Computed values

formula & system & theory & remark & result \\
\hline
Al(CH$_{3}$O)(CH$_{3}$)$_{2}$* → Al(CH$_{3}$O)(CH$_{3}$)* + CH$_{3}$* on D0₂₃ ZrAl$_{3}$(110) (Al-terminated) & - & rev-vdW-DF2 & this method missed its lab check; no saddle, as the path falls straight to the products; the top lies below the separated reactants or products & energy of the proposed path's top above the adsorbed reactant -0.07 eV; energy of the proposed path's top relative to the gas-phase reactant -2.01 eV \\
reaction Al(iPr-amd)(C2H5)* → Al(iPr-amd)* + C2H5* on Al-terminated NiAl(100) & iPr-amd: N,N'-diisopropylacetamidinate & rev-vdW-DF2 & this method missed its lab check; the barrier may be far too high, as the top wasn't joined to the reactant; no saddle, as the path falls straight to the products & energy of the proposed path's top above the adsorbed reactant 1.08 eV \\